Calculated properties

r²SCAN+U shifted to the HSE06 gap predicts that CoY$_{3}$O$_{6}$ (Cmc2$_{1}$) has a refractive index at 589 nm (along a) of 1.98, a refractive index at 589 nm (along b) of 2.04 and a refractive index at 589 nm (along c) of 2.11.
r²SCAN predicts that RhZrHf (P4/nmm) has a permittivity at 633 nm (ε1) of 3.4 and a permittivity at 633 nm (ε2) of 28.
r²SCAN+rVV10 gives ordered Rb$_{0.5}$Li$_{0.5}$PbCl$_{3}$ (R3) a hole mass (in the ab plane) of 0.89 m_e and a hole mass (along c) of 0.84 m_e.
r²SCAN+U gives CrPb$_{2}$SrF$_{8}$ (P$\bar{1}$) an energy of formation of -3.00 eV/atom.
r²SCAN shifted to the HSE06 gap + spin-orbit coupling predicts that Fr2TlYI6 (Fm-3m) has an onset of direct absorption at 10 per μm of 3.80 eV, a direct absorption at 589 nm of 0.00 per μm and an efficiency of an ideal solar cell 0.5 μm thick by direct absorption of 1.3 %.
r²SCAN+rVV10 gives PtNiTe$_{2}$ (P3m1) a permittivity at 633 nm (ε1) of -4.3 and a permittivity at 633 nm (ε2) of 17.
r²SCAN predicts that Sc$_{3}$Y$_{2}$S$_{6}$ (C2/m) has an interband ε2 (3 eV) of 0.81 and an interband ε2 (5 eV) of 6.6.
r²SCAN+rVV10 predicts that Ag$_{2}$Te$_{2}$S (C2/m) has a calculated band gap of 0.00 eV.
r²SCAN predicts that PdY$_{6}$Se$_{3}$S$_{2}$ (C2/m) has a shear modulus of 42.9 GPa, a Young's modulus of 109 GPa, a Poisson ratio of 0.27, a density of 5.61 g/cm³, a hydrostatic bulk modulus of 80.5 GPa and a universal anisotropy index of 1.0.
r²SCAN gives Mg10Zn3In3 (P-62m) a calculated band gap of 0.00 eV.
r²SCAN predicts that K4CuPu3O12 (Im-3m) has a magnetisation of 0.13 T and a spin polarisation at Fermi level of -21 %.
r²SCAN gives Fe$_{8}$Zr$_{3}$Mg (R3m) a volume of 14.6 Å³/atom.
r²SCAN gives Mg2In5Ga2 (P-1) a calculated band gap of 0.00 eV.
r²SCAN predicts that Ca$_{2}$CoC$_{2}$N$_{2}$ (Ibam) has a nearest neighbours (C–N) of 1.29 Å, a nearest neighbours (Co–C) of 1.90 Å and a nearest neighbours (Ca–N) of 2.38 Å.
r²SCAN predicts that Ga$_{2}$Au$_{2}$Y (I4/mmm) has an absorption of a small sphere in water (400 to 700 nm) of 17 μm²/μm³ and an absorption of a small sphere in water (700 to 1350 nm) of 6.5 μm²/μm³.
r²SCAN+rVV10 gives Tl3Cd2PaSe6 (C2/m) a mean Bader basin volume (Tl) of 29.6 Å³, a mean Bader basin volume (Cd) of 18.1 Å³, a mean Bader basin volume (Pa) of 20.0 Å³ and a mean Bader basin volume (Se) of 30.6 Å³.